Simulation summary

formula & symmetry & case & theory & remark & result \\
\hline
Co2MgZr & Fm-3m & neutral antisite cobalt on the zirconium sublattice, cell size N_atoms = 32 & MS1 & doubtful & density of states within about 0.4 eV of the Fermi energy 0.518 states/eV per atom; DOS spin polarization near EF -3.78 %; M_tot per cell 2.64 μ_B; maximum spin magnetic moment on a single atom 1.949 μ_B \\
Ir3Ru & P4/mmm & neutral iridium monovacancy (next to 12 Ir), cell size N_atoms = 32 & r2SCAN+rVV10 & - & density of states within about 0.4 eV of the Fermi energy 0.883 states/eV per atom \\